Computed values

crystal & space group & system & observed & functional & remark & result \\
\hline
Ru2SmP2 & #139 & - & - & r2SCAN meta-GGA & - & ρ 8.61 g/cc; decomposition energy (negative if stable) -43 meV atom⁻¹; DOS(E_F) 0.41 per eV per atom \\
Mn3N & #129 & - & Mn3N (phase not stated): formation enthalpy -31.2 kcal/mol, or -0.338 eV/atom (298 K) & r2SCAN meta-GGA & - & heat of formation -0.37 eV/atom \\
Ni11Mg6CuO18 & #1 & - & - & r2SCAN+U & - & shear modulus of elasticity 112 GPa; tensile modulus 282 GPa \\
NbLa3O7 & #63 & (2 0 1) facet & - & r2SCAN meta-GGA & - & surface energy γ 1.12 J/m2 \\
BaGeSe2 & #57 & - & - & r2SCAN meta-GGA & - & magnetization M 0.00 μB per atom \\
LaO & #8 & - & - & r2SCAN+rVV10 & the magnetic order is undecided & magnetization M 0.02 μB per atom \\
Cd4PoTe3 & I-42m & - & - & r2SCAN+rVV10 & - & magnetization M 0.00 μB per atom \\
Cs3RbPtTe & Pmn21 & (112) surface & - & r2SCAN+rVV10 & - & surface energy γ 0.32 J/m2 \\
MoMgB4 & #55 & - & - & r2SCAN meta-GGA & - & heat of formation -0.20 eV/atom \\
YLi3N2 & #206 & ion: Li, by: vacancy, directions: 3 & - & a search for hops corrected in HSE06 (with a learned potential, which alone relaxed some or all structures) & - & V_Li diffusion barrier E_mig for transport in all three directions at the HSE06 level 0.08 eV \\
HfAs2O7 & #9 & - & - & r2SCAN meta-GGA & - & ρ 4.99 g/cc; cohesive energy (E_coh) 5.18 eV/atom \\
CoAgSbTe3 & #4 & (0 0 1) facet, slab: large & - & RPBE & - & RPBE ΔE_ads(*H) 0.19 eV; RPBE ΔE_ads(*Cl) -0.13 eV; RPBE adsorption energy of H relative to that of Cl 0.32 eV \\
Cu11RhCa12As12 & #189 & (0001) facet & - & r2SCAN meta-GGA & - & surface energy γ 1.15 J/m2 \\
CoZrGe & #62 & - & - & r2SCAN meta-GGA & - & magnetization M 0.00 μB per atom \\
C40 NbSi2 & - & (10-11) facet & NbSi2 (P6222): work function 4.18 eV (298 K) & r2SCAN meta-GGA & - & work function Φ 4.68 eV \\
MnTh3 & #63 & - & - & r2SCAN meta-GGA & - & volume per atom 28.5 Å³/atom \\
half-Heusler PdYSb & - & (1 1 0) facet & - & r2SCAN+rVV10 & - & surface energy γ 1.45 J/m2 \\
ReCl3 & #11 & (1 0 0) facet, slab: large & - & r2SCAN+rVV10 & - & CO adsorption energy with the functional used in this calculation -0.40 eV \\
Hg17Te2 & #6 & face: (0 0 1) & - & r2SCAN+rVV10, with faces that a learned potential relaxed and DFT didn't & - & formation energy of a 5 nm nanoparticle from MLIP-relaxed slabs (no DFT relaxation) 0.091 eV/atom \\
CdCaGe2N4 & #82 & - & - & HSE06 hybrid DFT & - & calculated energy gap 2.69 eV \\
AlSr3LiSb2Se2 & #10 & (1 0 -2) facet & - & r2SCAN+rVV10 & - & surface energy γ 0.61 J/m2 \\
PdSbTe & P213 & - & - & r2SCAN meta-GGA & - & heat of formation -0.37 eV/atom \\
K2ZrO2(O2) & C2/c & - & - & r2SCAN meta-GGA & - & ρ 3.32 g/cc; decomposition energy (negative if stable) 41 meV atom⁻¹; cohesive energy (E_coh) 4.99 eV/atom \\
SrH2S3 & #4 & - & - & HSE06 hybrid DFT & - & calculated energy gap 2.59 eV \\
rocksalt PaAs & - & - & - & r2SCAN meta-GGA & - & bulk elastic modulus 123 GPa \\
Mg5Zn14AlO(OH)20F19 & P1 & - & - & r2SCAN meta-GGA & - & heat of formation -2.04 eV/atom \\
ThAg3O4 & #223 & - & - & r2SCAN meta-GGA & - & bulk elastic modulus 152 GPa \\
Pd4S & #139 & (1 0 0) facet & - & RPBE & - & RPBE ΔE_ads(*H) -0.45 eV \\
IrW & #62 & - & - & r2SCAN meta-GGA & - & ρ 20.93 g/cc; decomposition energy (negative if stable) 84 meV atom⁻¹; cohesive energy (E_coh) 7.76 eV/atom; DOS(E_F) 0.55 per eV per atom \\
Sr16Hf15TeO48 & P1 & compare: mixture & - & LDA against the same mixture relaxed again & - & LDA energy relative to the mixture of competing phases 12 meV atom⁻¹ \\
GaMo4C3 & #194 & - & - & r2SCAN meta-GGA & - & volume per atom 12.1 Å³/atom \\
Zn2PtNb4 & #65 & (1 1 2) facet & - & r2SCAN meta-GGA & - & work function Φ 4.13 eV \\